Crystal, Symmetry, Method, Remark, Result
Li₂NiO₄Sn, I4̄m2, r2SCAN, -, net magnetic moment 0.00 μB/atom
(110) N₂O₃Zr₃ surface, Cmcm, r2SCAN, -, ionization energy 5.55 eV
(213̄0) Bi₂Hf₆Os surface, P6̄2m, r2SCAN, -, surface energy 1.39 J/m2
bcc Sr, -, r2SCAN+rVV10, -, elongation of the equilibrium shape 1; flatness of the equilibrium shape 1; mean surface energy of the equilibrium shape 0.449 J/m²; formation energy of a 5 nm particle 0.205 eV per atom; sphericity of the equilibrium shape 0.96
(101̄) LaSb₃Se₆ surface, P2₁/m, r2SCAN, -, surface energy 0.20 J/m2
GaNiSn, F4̄3m, r2SCAN+rVV10, -, volume 17.0 Å³/atom
(110) ordered InAs₀.₈₇₅P₀.₁₂₅ surface, F4̄3m, RPBE, relaxed again to a volume 9% larger than its try's, adsorption energy of H by RPBE 0.28 eV
LiSiF5, C2/c, r2SCAN+rVV10, -, density 2.98 g/cm³; energy above competing phases 32 meV/atom; cohesive energy 4.94 eV/atom